When an isolated pair of neutral Al and Te atoms (lowest electronic state found, head-on collision, by centre-of-mass energy) is calculated with scalar-relativistic LDA (remark: not checked against measurements), the distance of closest approach (at 1000 eV) is 0.543 Å and the distance of closest approach (at 3000 eV) is 0.366 Å. We ran scalar-relativistic ωB97M-V on the Ne + Sr system (two neutral atoms in free space) (lowest-energy electronic solution found, head-on encounter, energy as E_CM) (remark: not checked against measurements) and found that its distance of closest approach (at 1 eV) is 2.117 Å, its distance of closest approach (at 3 eV) is 1.819 Å, its distance of closest approach (at 10 eV) is 1.513 Å, its distance of closest approach (at 30 eV) is 1.223 Å, its distance of closest approach (at 100 eV) is 0.911 Å and its distance of closest approach (at 300 eV) is 0.684 Å. When the Na + La system (two neutral atoms in free space) (lowest-energy electronic solution found, head-on encounter, energy as E_CM) is calculated with scalar-relativistic PBE0 (remark: not checked against measurements), the distance of closest approach (at 1000 eV) is 0.524 Å and the distance of closest approach (at 3000 eV) is 0.3518 Å. When the B + B system (two neutral atoms in free space) (lowest-energy electronic solution found, head-on encounter, energy as E_CM) is calculated with scalar-relativistic r2SCAN (remark: not checked against measurements), the distance of closest approach (at 1 eV) is 1.135 Å, the distance of closest approach (at 3 eV) is 1.082 Å, the distance of closest approach (at 10 eV) is 0.954 Å, the distance of closest approach (at 30 eV) is 0.730 Å, the distance of closest approach (at 100 eV) is 0.466 Å and the distance of closest approach (at 300 eV) is 0.2986 Å. We ran scalar-relativistic r2SCAN on the Ba + Pt system (two neutral atoms in free space) (lowest-energy electronic solution found, head-on encounter, energy as E_CM) (remark: not checked against measurements; lacks spin-orbit coupling, which matters here) and found that its distance of closest approach (at 1 eV) is 1.850 Å, its distance of closest approach (at 3 eV) is 1.798 Å, its distance of closest approach (at 10 eV) is 1.676 Å, its distance of closest approach (at 30 eV) is 1.499 Å and its distance of closest approach (at 100 eV) is 1.257 Å. When the Si + Ta system (two neutral atoms in free space) (lowest-energy electronic solution found, head-on encounter, energy as E_CM) is calculated with scalar-relativistic LDA (remark: not checked against measurements), the distance of closest approach (at 300 eV) is 0.789 Å, the distance of closest approach (at 1000 eV) is 0.559 Å and the distance of closest approach (at 3000 eV) is 0.3909 Å. When the Li + Ba system (two neutral atoms in free space) (lowest-energy electronic solution found, head-on encounter, energy as E_CM) is calculated with scalar-relativistic MP2 (remark: not checked against measurements), the distance of closest approach (at 3000 eV) is 0.2106 Å. When an isolated pair of neutral N and Sr atoms (lowest electronic state found, head-on collision, by centre-of-mass energy) is calculated with scalar-relativistic ωB97M-V (remark: not checked against measurements), the distance of closest approach (at 1000 eV) is 0.4113 Å and the distance of closest approach (at 3000 eV) is 0.2634 Å. We ran scalar-relativistic ωB97M-V on the Mg + As system (two neutral atoms in free space) (lowest-energy electronic solution found, head-on encounter, energy as E_CM) (remark: not checked against measurements) and found that its distance of closest approach (at 1000 eV) is 0.4617 Å and its distance of closest approach (at 3000 eV) is 0.3054 Å. When the Li + Ga system (two neutral atoms in free space) (lowest-energy electronic solution found, head-on encounter, energy as E_CM) is calculated with scalar-relativistic r2SCAN (remark: not checked against measurements), the distance of closest approach (at 1 eV) is 1.742 Å, the distance of closest approach (at 3 eV) is 1.503 Å, the distance of closest approach (at 10 eV) is 1.181 Å, the distance of closest approach (at 30 eV) is 0.897 Å, the distance of closest approach (at 100 eV) is 0.645 Å and the distance of closest approach (at 300 eV) is 0.4409 Å. We ran scalar-relativistic r2SCAN on the Al + La system (two neutral atoms in free space) (lowest-energy electronic solution found, head-on encounter, energy as E_CM) (remark: not checked against measurements; r2SCAN's free La atom has a configuration that isn't the lowest in CCSD(T)) and found that its distance of closest approach (at 1 eV) is 2.045 Å, its distance of closest approach (at 3 eV) is 1.905 Å, its distance of closest approach (at 10 eV) is 1.673 Å, its distance of closest approach (at 30 eV) is 1.414 Å and its distance of closest approach (at 100 eV) is 1.086 Å. We ran scalar-relativistic r2SCAN on the K + Se system (two neutral atoms in free space) (lowest-energy electronic solution found, head-on encounter, energy as E_CM) (remark: not checked against measurements) and found that its distance of closest approach (at 1 eV) is 1.990 Å, its distance of closest approach (at 3 eV) is 1.864 Å, its distance of closest approach (at 10 eV) is 1.619 Å, its distance of closest approach (at 30 eV) is 1.335 Å, its distance of closest approach (at 100 eV) is 1.042 Å and its distance of closest approach (at 300 eV) is 0.774 Å. We ran scalar-relativistic Hartree-Fock on the Sn + Bi system (two neutral atoms in free space) (lowest-energy electronic solution found, head-on encounter, energy as E_CM) (remark: not checked against measurements) and found that its distance of closest approach (at 300 eV) is 1.050 Å, its distance of closest approach (at 1000 eV) is 0.785 Å and its distance of closest approach (at 3000 eV) is 0.575 Å. We ran scalar-relativistic r2SCAN on the Ge + Au system (two neutral atoms in free space) (lowest-energy electronic solution found, head-on encounter, energy as E_CM) (remark: not checked against measurements) and found that its distance of closest approach (at 1000 eV) is 0.678 Å and its distance of closest approach (at 3000 eV) is 0.501 Å. We ran scalar-relativistic Hartree-Fock on the Y + Re system (two neutral atoms in free space) (lowest-energy electronic solution found, head-on encounter, energy as E_CM) (remark: not checked against measurements) and found that its distance of closest approach (at 300 eV) is 0.945 Å, its distance of closest approach (at 1000 eV) is 0.704 Å and its distance of closest approach (at 3000 eV) is 0.518 Å. We ran scalar-relativistic LDA on an isolated pair of neutral Cr and In atoms (lowest electronic state found, head-on collision, by centre-of-mass energy) (remark: not checked against measurements) and found that its distance of closest approach (at 1000 eV) is 0.606 Å and its distance of closest approach (at 3000 eV) is 0.4264 Å. We ran scalar-relativistic r2SCAN on an isolated pair of neutral Be and Pb atoms (lowest electronic state found, head-on collision, by centre-of-mass energy) (remark: not checked against measurements) and found that its distance of closest approach (at 300 eV) is 0.622 Å, its distance of closest approach (at 1000 eV) is 0.4065 Å and its distance of closest approach (at 3000 eV) is 0.2597 Å. When the Si + Ge system (two neutral atoms in free space) (lowest-energy electronic solution found, head-on encounter, energy as E_CM) is calculated with scalar-relativistic MP2 (remark: not checked against measurements), the distance of closest approach (at 1000 eV) is 0.4796 Å and the distance of closest approach (at 3000 eV) is 0.3185 Å. We ran scalar-relativistic Hartree-Fock on the Fe + Pb system (two neutral atoms in free space) (lowest-energy electronic solution found, head-on encounter, energy as E_CM) (remark: not checked against measurements; lacks spin-orbit coupling, which matters here) and found that its distance of closest approach (at 1 eV) is 2.209 Å, its distance of closest approach (at 3 eV) is 2.025 Å, its distance of closest approach (at 10 eV) is 1.754 Å, its distance of closest approach (at 30 eV) is 1.471 Å, its distance of closest approach (at 100 eV) is 1.169 Å and its distance of closest approach (at 300 eV) is 0.902 Å. We ran scalar-relativistic Hartree-Fock on the Ru + Ag system (two neutral atoms in free space) (lowest-energy electronic solution found, head-on encounter, energy as E_CM) (remark: not checked against measurements) and found that its distance of closest approach (at 1 eV) is 2.248 Å, its distance of closest approach (at 3 eV) is 2.050 Å, its distance of closest approach (at 10 eV) is 1.771 Å, its distance of closest approach (at 30 eV) is 1.480 Å, its distance of closest approach (at 100 eV) is 1.172 Å and its distance of closest approach (at 300 eV) is 0.925 Å. We ran scalar-relativistic r2SCAN on the K + Ta system (two neutral atoms in free space) (lowest-energy electronic solution found, head-on encounter, energy as E_CM) (remark: not checked against measurements; lacks spin-orbit coupling, which matters here) and found that its distance of closest approach (at 1 eV) is 2.212 Å, its distance of closest approach (at 3 eV) is 1.959 Å, its distance of closest approach (at 10 eV) is 1.656 Å, its distance of closest approach (at 30 eV) is 1.382 Å and its distance of closest approach (at 100 eV) is 1.085 Å. We ran scalar-relativistic LDA on an isolated pair of neutral Na and Cs atoms (lowest electronic state found, head-on collision, by centre-of-mass energy) (remark: not checked against measurements) and found that its distance of closest approach (at 1 eV) is 2.355 Å, its distance of closest approach (at 3 eV) is 2.058 Å, its distance of closest approach (at 10 eV) is 1.700 Å, its distance of closest approach (at 30 eV) is 1.363 Å, its distance of closest approach (at 100 eV) is 1.016 Å and its distance of closest approach (at 300 eV) is 0.769 Å. We ran scalar-relativistic CCSD(T) on the O + Cs system (two neutral atoms in free space) (lowest-energy electronic solution found, head-on encounter, energy as E_CM) (remark: not checked against measurements) and found that its distance of closest approach (at 1 eV) is 1.596 Å, its distance of closest approach (at 3 eV) is 1.509 Å, its distance of closest approach (at 10 eV) is 1.349 Å, its distance of closest approach (at 30 eV) is 1.163 Å, its distance of closest approach (at 100 eV) is 0.935 Å and its distance of closest approach (at 300 eV) is 0.704 Å. We ran scalar-relativistic r2SCAN on the O + Sr system (two neutral atoms in free space) (lowest-energy electronic solution found, head-on encounter, energy as E_CM) (remark: not checked against measurements) and found that its distance of closest approach (at 1000 eV) is 0.4274 Å and its distance of closest approach (at 3000 eV) is 0.2773 Å. When the Mn + Ge system (two neutral atoms in free space) (lowest-energy electronic solution found, head-on encounter, energy as E_CM) is calculated with scalar-relativistic ωB97M-V (remark: not checked against measurements), the distance of closest approach (at 1000 eV) is 0.538 Å and the distance of closest approach (at 3000 eV) is 0.3811 Å. We ran scalar-relativistic PBE0 on the Pt + Pb system (two neutral atoms in free space) (lowest-energy electronic solution found, head-on encounter, energy as E_CM) (remark: not checked against measurements) and found that its distance of closest approach (at 300 eV) is 1.057 Å, its distance of closest approach (at 1000 eV) is 0.802 Å and its distance of closest approach (at 3000 eV) is 0.602 Å. When the Si + Ni system (two neutral atoms in free space) (lowest-energy electronic solution found, head-on encounter, energy as E_CM) is calculated with scalar-relativistic r2SCAN (remark: not checked against measurements), the distance of closest approach (at 1000 eV) is 0.457 Å and the distance of closest approach (at 3000 eV) is 0.3039 Å. We ran scalar-relativistic CCSD(T) on the Na + Hf system (two neutral atoms in free space) (lowest-energy electronic solution found, head-on encounter, energy as E_CM) (remark: not checked against measurements; lacks spin-orbit coupling, which matters here) and found that its distance of closest approach (at 3 eV) is 1.965 Å, its distance of closest approach (at 10 eV) is 1.581 Å, its distance of closest approach (at 30 eV) is 1.287 Å and its distance of closest approach (at 100 eV) is 0.979 Å. When the Ru + Rh system (two neutral atoms in free space) (lowest-energy electronic solution found, head-on encounter, energy as E_CM) is calculated with scalar-relativistic Hartree-Fock (remark: not checked against measurements), the distance of closest approach (at 3000 eV) is 0.4913 Å. We ran scalar-relativistic r2SCAN on an isolated pair of neutral W and Pt atoms (lowest electronic state found, head-on collision, by centre-of-mass energy) (remark: not checked against measurements; lacks spin-orbit coupling, which matters here) and found that its distance of closest approach (at 1 eV) is 1.801 Å, its distance of closest approach (at 3 eV) is 1.745 Å, its distance of closest approach (at 10 eV) is 1.622 Å, its distance of closest approach (at 30 eV) is 1.450 Å and its distance of closest approach (at 100 eV) is 1.219 Å. When the Rb + W system (two neutral atoms in free space) (lowest-energy electronic solution found, head-on encounter, energy as E_CM) is calculated with scalar-relativistic LDA (remark: not checked against measurements), the distance of closest approach (at 300 eV) is 0.935 Å, the distance of closest approach (at 1000 eV) is 0.690 Å and the distance of closest approach (at 3000 eV) is 0.509 Å. When the Ge + Pb system (two neutral atoms in free space) (lowest-energy electronic solution found, head-on encounter, energy as E_CM) is calculated with scalar-relativistic PBE0 (remark: not checked against measurements), the distance of closest approach (at 300 eV) is 0.934 Å, the distance of closest approach (at 1000 eV) is 0.692 Å and the distance of closest approach (at 3000 eV) is 0.508 Å.